First-principles data

compound & space group & case & functional & remark & result \\
\hline
amorphous Ga2O3 & - & O atom (bonded to 4 Ga; 3.06 Å from the defect) at an O vacancy (charge 0; the missing O was bonded to 3 Ga; nearest metals Ga at 1.5 Å, Ga at 1.6 Å, Ga at 2.5 Å, Ga at 3.3 Å and Ga at 3.3 Å) & HSE06 on r²SCAN geometries & such values missed their lab check; a learned potential made the glass & ¹⁷O quadrupolar coupling constant C_Q -2.98 MHz \\
MoAl$_{5}$ & R$\bar{3}$c & aluminum-on-molybdenum-site plus molybdenum monovacancy pair & RPBE & the same calculation in r2SCAN missed its lab check on diffusion in compounds & activation energy for migration within the ab plane 3.54 eV; activation energy for diffusion in the basal plane (formation + migration), stoichiometric crystal at 300 °C 5.24 eV; activation energy for basal migration, measured from the lowest-lying metastable configuration on the path 3.42 eV; migration energy along the c axis 4.06 eV; E$_{a}$ of diffusion along [001], formation energy included, stoichiometric material at 300 °C 5.75 eV; diffusion barrier along [001] with the lowest metastable state along the pathway as the energy zero 3.93 eV \\
gaseous POCl3 & - & name: phosphoryl chloride & binary-encounter-Bethe (BEB) theory on Hartree-Fock orbitals with an ωB97M-V threshold & not checked against measurements & total electron impact ionisation cross-section at 100 eV 11.9 Å²; total electron impact ionisation cross-section at 200 eV 9.59 Å²; total electron impact ionisation cross-section at 500 eV 5.65 Å²; total electron impact ionisation cross-section at 1000 eV 3.43 Å² \\
Al$_{3}$Ti & I4/mmm & solute Mo atoms, rich limits from the elemental reference phases or the onset of spontaneous vacancy formation, neglecting secondary compound phases & PBEsol on r²SCAN geometries & the same calculation in r2SCAN missed its lab check; this route is in doubt & equilibrium E$_{a}$ for Al-vacancy-assisted diffusion from the ground-state site, Ti-rich 3.11 eV; equilibrium E$_{a}$ for Al-vacancy-assisted diffusion from the ground-state site, Al-rich 5.80 eV \\
a-In-Zn-O (cation ratio In:Zn = 1:3) & - & Zn atom (bonded to 4 O; 2.79 Å from the defect) at interstitial H (charge -1; as H on metal; nearest metals Zn at 1.7 Å, Zn at 1.7 Å, In at 2.6 Å, Zn at 2.8 Å and Zn at 3.0 Å) & DFT-r2SCAN & such values missed their lab check; a learned potential made the glass; usually not the lowest form at this charge; includes a lasting rearrangement of the glass & ⁶⁷Zn quadrupolar coupling constant C_Q -15.7 MHz; electric field gradient asymmetry parameter 0.81 \\
CH$_{2}$CHCH$_{2}$* on Co/Si-terminated CoSi(100) & - & - & optB88-vdW//rev-vdW-DF2 & the same calculation in rev-vdW-DF2 missed its lab check & formation energy relative to CH$_{4}$(g) and H$_{2}$(g) 1.83 eV \\
a-In-Ga-O (cation ratio In:Ga = 1:1) & - & In atom (neighbours O at 2.08, 2.16, 2.21, 2.21, 2.26 and 2.32 Å; nearest metal Ga at 3.14 Å; 4.16 Å from the defect) at an O vacancy (charge +1; the missing O was bonded to 2 In and 1 Ga; nearest metals In at 2.1 Å, In at 2.3 Å, Ga at 3.3 Å, In at 3.4 Å and In at 3.6 Å) & LAK on r²SCAN geometries & not checked against measurements; a learned potential made the glass; it may ionize in a larger cell; the isotropic part lacks core polarization; this form is never the stable one in HSE06 & ¹¹⁵In isotropic hyperfine coupling constant 137 MHz; principal hyperfine parameter A$_{ii}$ of ¹¹⁵In (smallest in magnitude) 135 MHz; intermediate-magnitude principal value of the ¹¹⁵In hyperfine tensor 136 MHz; ¹¹⁵In A-tensor principal value (largest by absolute value) 139 MHz \\
hcp Pb & P63/mmc & (10-10) top surface, current in that plane and perpendicular to [-12-10], single crystal with fully diffuse surfaces & r²SCAN + a Boltzmann size-effect model & not checked against measurements; the phonons aren't converged; the lattice has imaginary phonons at 295 K in one or more functionals & resistivity of a 5 nm wide square wire at 295 K 34.2 uOhm cm; resistivity of a 10 nm wide square wire at 295 K 29.8 uOhm cm; resistivity of a 20 nm wide square wire at 295 K 27.3 uOhm cm \\
CCCCC* on Ni/Si-terminated NiSi(111) & - & - & rev-vdW-DF2 & the surface itself rearranges & d(C_ads–Si_surf), shortest 1.89 Å; d(C_ads–Ni_surf), shortest 2.03 Å; longest intra-adsorbate C-C bond length 1.48 Å \\
180° domain wall on the (11$\bar{2}$0) plane in wurtzite Al$_{0.833}$Lu$_{0.167}$N & - & (11-20) armchair IDB, one 240-site random-alloy cell & PBEsol on r²SCAN+rVV10 geometries & not checked against measurements; the path didn't fully converge & average domain wall migration barrier per unit area for a one-step advance of a flat wall 229 mJ/m² \\
beta-Pd$_{3}$Nb & Pmmn & r2SCAN-optimized geometry with lattice parameters c < a < b & LAK & - & areal ballistic conductance for transport normal to the (111) plane 0.434 ×10¹⁵ S/m² \\
Cu(111) (clean surface) & - & N atom (bonded to H, N and C, and to Cu of the surface) of intact adsorbed MeNHNH2, surface coverage 1.14 nm⁻² & r²SCAN+rVV10 & - & d_N-H 1.02 Å; N-N bond distance 1.45 Å; d_N-C 1.46 Å; adsorbate–substrate bond distance d(N–Cu) 2.13 Å; height above the topmost non-hydrogen atom of the adsorbate-free surface 2.1 Å \\
interstitial H near the interface of amorphous HfO2 on amorphous SiO2 & - & 3.8 Å into the amorphous HfO2 from interface 1, bonded to 1 O at charge +1, bonded to 3 Hf at charge -1 & DFT-r2SCAN & one site in one model; one charge is only metastable; the same calculation in HSE06 missed its lab check & +1/0 trap level above the valence band edge of amorphous HfO$_{2}$ 5.08 eV \\
Si(100)-(2×1), with one H on each dimer atom & - & reaction GeH4 → GeH3* + H* (opening one of the surface's Si-Si bonds), 1.18 nm² cell & r²SCAN+rVV10 & this method missed its lab check on barriers & activation energy from the adsorbed state 2.34 eV; ΔE$_{TS}$ (vs. separated reactants) 2.15 eV \\
HfO$_{2}$($\bar{1}$11) (monoclinic, clean surface) & - & C atom (in C4H12NSi; bonded to 3 H and N; one of 2 alike) of reacted SiMe2(NMe2)2 (split into C4H12NSi (on Hf and O) and C2H6N (on Hf)), surface coverage 0.76 nm⁻² & r²SCAN ΔSCF on r²SCAN+rVV10 geometries & not checked against measurements; other products may be lower & carbon 1s core-level shift (CLS) vs. the C atom with 3 H and one N as nearest neighbours in the free SiMe2(NMe2)2 molecule 0.29 eV; C 1s XPS binding energy shift due to initial-state effects, relative to C attached to 3 H and N in bis(dimethylamino)dimethylsilane (BDMADMS) vapor 1.41 eV; relaxation part of the C 1s BE shift with respect to C bonded to 3 H and one N in gas-phase BDMADMS -1.12 eV \\
decomposition of adsorbed CH$_{3}$N(C)CH$_{2}$CH$_{2}$N to adsorbed CH$_{3}$NCH$_{2}$CH$_{2}$N and adsorbed atomic carbon on Al/Ni-terminated NiAl(110) & - & - & RPBE//rev-vdW-DF2 & not checked against measurements & reaction energy E$_{rxn}$, non-interacting separate adsorbates 0.38 eV \\